crystal, space group, method, heat of formation [eV atom⁻¹]
CsNb(PO4)2, P21/m, r2SCAN meta-GGA, -2.60
ThCr2Si2-type Ru2BaAs2, -, r2SCAN+rVV10, -0.81